Calculated properties

Crystal	Case	Theory	Wiberg bond order between the central Ge and the leaving H	IAO atomic charge at the Ge centre [e]	Charge of the departing H atom in the intrinsic atomic orbital basis [e]	Wiberg bond index of the forming Ge–O bond
transition state in the aqueous oxidation of the Ge-H bond of Ge(SiH3)3-H (a cluster model of SiGe) by H2O2 with HCl	3 further explicit waters, etchant at 1 mol/L, its parts already together, one-step oxidation; at this point: Ge-O forms, H-O forms, Ge-H breaks, O-O breaks and H transfer	ωB97M-V/SMD//B3LYP-D4	0.72	-0.08	0.01	0.10